First-principles data

Calculations on an O atom (neighbours Ga at 1.82 Å (which has 4 O), Ga at 1.86 Å (4 O), Zn at 1.98 Å (5 O); 3.28 Å from the defect) at an O vacancy (charge 0; the missing O was bonded to 2 In and 2 Zn; nearest metals In at 1.4 Å, Zn at 2.0 Å, Zn at 2.0 Å, Zn at 3.3 Å and Ga at 3.3 Å) in amorphous InGaZnO4 (cooled at 270 K/ps) with r²SCAN ΔSCF (remark: not checked against measurements; a learned potential made the glass; the structure isn't a minimum in HSE06; includes a lasting rearrangement of the glass) yield an O 1s core-level binding energy shift relative to the O average in the defect-free film of 0.05 eV.